First-principles data

orthorhombic RuWO5(010) (Amm2, No. 38), thickness t = 3.9 Å | PBEsol | avg. NN distance rNN: 1.857 angstrom | geometric slab thickness excluding atomic radii: 3.092 angstrom | shortest interatomic distance: 1.789 angstrom
Ni2GeSi (Pmn21), (100) surface, 5.1 Å film | PBE | avg. NN distance rNN: 2.288 angstrom | geometric slab thickness excluding atomic radii: 3.359 angstrom | shortest interatomic distance: 2.243 angstrom